Q: What does DFT-r2SCAN give for molybdenum-site tantalum (Ta<sub>Mo</sub>) (next to 3 Mo, 1 Ti and 12 V) in TiV<sub>8</sub>Mo<sub>3</sub> (space group #156) (1/9 substitution)?
A: The DOS within ~0.4 eV of E<sub>F</sub> is 0.749 states/eV per atom.

Task: estimate the N12 result for a neutral carbon interstitial (C<sub>i</sub>) in Hf<sub>10</sub>In<sub>3</sub>Sb<sub>3</sub> (space group #189) (32 atoms/cell).
Answer: DOS within ~0.4 eV of E<sub>F</sub> 0.636 states/eV per atom

Q: What does HISS give for a neutral boron interstitial (B<sub>i</sub>) in WPdNi<sub>2</sub>Ge<sub>2</sub> (space group #99) (24 atoms/cell)?
A: The DOS within ~0.4 eV of E<sub>F</sub> is 0.341 states/eV per atom.

Task: estimate the DFT-r2SCAN result for aluminum-site rhenium (Re<sub>Al</sub>) in A15 V<sub>3</sub>Al (25% Re doping).
Answer: DOS within ~0.4 eV of E<sub>F</sub> 1.107 states/eV per atom

Task: estimate the DFT-PBEsol result for aluminum-site germanium (Ge<sub>Al</sub>) in Sr<sub>2</sub>CaPt<sub>7</sub>Al<sub>2</sub> (space group #12) (1/6 substitution).
Answer: DOS within ~0.4 eV of E<sub>F</sub> 0.389 states/eV per atom

Task: estimate the DFT-r2SCAN result for Ge substituting for Bi (site 2 of 2) in BaBiO3 (space group P-1) (1 in 6).
Answer: DOS within ~0.4 eV of E<sub>F</sub> 0.086 states/eV per atom

Task: estimate the HISS result for CeNiAs (space group #187).
Answer: DOS within ~0.4 eV of E<sub>F</sub> 0.172 states/eV per atom, degree of spin polarisation around E<sub>F</sub> 31.57 % and largest local magnetic moment (spin contribution) 0.993 μB

Q: What does DFT-PBEsol give for lead-site thallium (Tl<sub>Pb</sub>) (7-fold site) in ordered Cs<sub>0.5</sub>K<sub>1.5</sub>MgPb (space group #6) (12.5% Tl doping)?
A: The DOS within ~0.4 eV of E<sub>F</sub> is 0.438 states/eV per atom.

Q: What does BEEF-vdW give for zirconium-site yttrium (Y<sub>Zr</sub>) in Zr<sub>6</sub>GaBi (space group #200) (1/24 substitution)?
A: The DOS within ~0.4 eV of E<sub>F</sub> is 1.228 states/eV per atom.

Task: estimate the DFT-PBEsol result for nitrogen-site sulfur (S<sub>N</sub>) (site 1 of 2) in Zr<sub>4</sub>AlN<sub>3</sub> (space group #194) (1/18 substitution).
Answer: DOS within ~0.4 eV of E<sub>F</sub> 0.291 states/eV per atom

Q: What does DFT (LDA) give for selenium-site bismuth (Bi<sub>Se</sub>) (site 1 of 2) in 3R-NbSe<sub>2</sub> (space group #160) (1/32 substitution) (remark: doubtful: the cells may differ in a second way, such as a distortion that only some of them made, so their differences needn't come from the stated change)?
A: The DOS within ~0.4 eV of E<sub>F</sub> is 0.663 states/eV per atom.

Task: estimate the HSE12 result for titanium-site yttrium (Y<sub>Ti</sub>) (site 3 of 3) in Ba<sub>2</sub>Ti<sub>6</sub>O<sub>13</sub> (space group #12) (1/12 substitution).
Answer: DOS within ~0.4 eV of E<sub>F</sub> 0.065 states/eV per atom

Task: estimate the DFT-PBEsol result for ordered Ba<sub>0.5</sub>Ca<sub>0.5</sub>Mg<sub>0.5</sub>Zn<sub>0.5</sub> (space group #216).
Answer: DOS within ~0.4 eV of E<sub>F</sub> 0.836 states/eV per atom

Task: estimate the r²SCAN+D3(BJ)-ATM result for Ti<sub>2</sub>MoC<sub>2</sub>Si (space group #187).
Answer: DOS within ~0.4 eV of E<sub>F</sub> 0.398 states/eV per atom

Q: What does r²SCAN+SOC give for a neutral palladium-on-germanium antisite defect (Pd<sub>Ge</sub>) (4-fold site) in Ba<sub>2</sub>Pd<sub>4</sub>AuGe<sub>3</sub> (space group #115) (30 atoms/cell)?
A: The DOS within ~0.4 eV of E<sub>F</sub> is 0.473 states/eV per atom.

Task: estimate the DFT-PBEsol result for MgRh<sub>4</sub>Ge<sub>6</sub> (space group #121).
Answer: DOS within ~0.4 eV of E<sub>F</sub> 0.235 states/eV per atom

Q: What does DFT-HSE06 give for titanium-site magnesium (Mg<sub>Ti</sub>) in NiAs-type TiSe (space group #194) (1/18 substitution)?
A: The DOS within ~0.4 eV of E<sub>F</sub> is 0.537 states/eV per atom.

Q: What does DFT-PBEsol give for Rh<sub>4</sub>Pd (space group #71)?
A: The DOS within ~0.4 eV of E<sub>F</sub> is 1.466 states/eV per atom.

Task: estimate the DFT-r2SCAN result for Mn<sub>2</sub>CoNi<sub>3</sub>Au<sub>2</sub>N (space group #42).
Answer: DOS within ~0.4 eV of E<sub>F</sub> 0.577 states/eV per atom, degree of spin polarisation around E<sub>F</sub> -27.64 % and largest local magnetic moment (spin contribution) 3.544 μB

Q: What does DFT-HSE06 give for the neutral sulfur vacancy (V<sub>S</sub>) in CrAg<sub>3</sub>S<sub>4</sub> (space group #121) (32 atoms/cell)?
A: The DOS within ~0.4 eV of E<sub>F</sub> is 0.281 states/eV per atom, the degree of spin polarisation around E<sub>F</sub> is 68.97 %, the M<sub>tot</sub> per cell is 6 μB and the largest local magnetic moment (spin contribution) is 2.478 μB.

Q: What does optPBE-vdW give for tungsten-site antimony (Sb<sub>W</sub>) (site 1 of 3) in W<sub>3</sub>VS<sub>7</sub>Te (space group #156) (1/12 substitution)?
A: The DOS within ~0.4 eV of E<sub>F</sub> is 0.266 states/eV per atom, the degree of spin polarisation around E<sub>F</sub> is -14.77 %, the M<sub>tot</sub> per cell is 3.186 μB and the largest local magnetic moment (spin contribution) is 0.729 μB.

Task: estimate the HLE17 result for the neutral scandium vacancy (V<sub>Sc</sub>) (14-fold site) in Sc<sub>3</sub>P (space group #62) (32 atoms/cell).
Answer: DOS within ~0.4 eV of E<sub>F</sub> 1.309 states/eV per atom

Task: estimate the r²SCAN+D3(BJ)-ATM+SOC result for the neutral platinum vacancy (V<sub>Pt</sub>) (next to 2 S, 2 Se and 2 Te) in ordered PtS<sub>0.8</sub>Se<sub>0.6</sub>Te<sub>0.6</sub> (space group #1) (30 atoms/cell) (remark: doubtful: the cell, or its vacuum, may be too small for this result).
Answer: DOS within ~0.4 eV of E<sub>F</sub> 0.212 states/eV per atom

Task: estimate the HISS result for the neutral niobium vacancy (Vac<sub>Nb</sub>) in NbVMo<sub>2</sub> (space group #225) (32 atoms/cell).
Answer: DOS within ~0.4 eV of E<sub>F</sub> 0.571 states/eV per atom